Calculated properties

Within r2SCAN meta-GGA, BaMgO₇Si₂Sr (P2₁) is found to have a crystallographic density D_x of 3.98 g/cm^3, a signed distance to the hull of all other phases (positive above) of 1 meV atom⁻¹ and a cohesive energy of the solid of 6.13 eV/atom.

Within r2SCAN meta-GGA, YNiHg intermetallic (Cmcm) is found to have a crystallographic density D_x of 9.56 g/cm^3, a signed distance to the hull of all other phases (positive above) of -8 meV atom⁻¹, a cohesive energy of the solid of 3.55 eV/atom and a DOS at E_F of 0.59 per eV per atom.

Within r2SCAN+U, CoO₈P₂Sn (P2₁/m) is found to have a crystallographic density D_x of 4.28 g/cm^3 and a signed distance to the hull of all other phases (positive above) of 34 meV atom⁻¹.

cubic Ag₂O (Pn-3m) was studied in r2SCAN meta-GGA, where its crystallographic density D_x equals 7.15 g/cm^3 and its cohesive energy of the solid equals 3.00 eV/atom. Experimentally, Ag2O (Pn-3m) has a density of 7.14 g/cm³ (cubic, 289.65 K) and a cohesive energy of 2.92 eV per atom (heats of formation).

Within r2SCAN meta-GGA, zirconium palladium silicide (ZrPd₃Si₃) (Cmcm) is found to have a crystallographic density D_x of 7.79 g/cm^3, a signed distance to the hull of all other phases (positive above) of 7 meV atom⁻¹, a cohesive energy of the solid of 5.30 eV/atom and a DOS at E_F of 0.26 per eV per atom.

Within r2SCAN+U, CaCrLaO₆Ti (Pc) is found to have a crystallographic density D_x of 5.40 g/cm^3 and a signed distance to the hull of all other phases (positive above) of 2 meV atom⁻¹.

Within r2SCAN+rVV10, Br₆Cs₂KSb (Fm-3m) is found to have a crystallographic density D_x of 3.80 g/cm^3, a signed distance to the hull of all other phases (positive above) of 44 meV atom⁻¹ and a cohesive energy of the solid of 2.92 eV/atom.

Ni₂Ru intermetallic (C2/m) was studied in r2SCAN meta-GGA, where its crystallographic density D_x equals 10.41 g/cm^3, its signed distance to the hull of all other phases (positive above) equals 107 meV atom⁻¹, its cohesive energy of the solid equals 5.09 eV/atom and its DOS at E_F equals 1.10 per eV per atom.